Computed values

Formula	Symmetry	Theory	ΔE (vs. I41/a phase) [meV/atom]
yttrium niobium oxide YNbO4	C2/m, no. 12	r2SCAN meta-GGA	110.5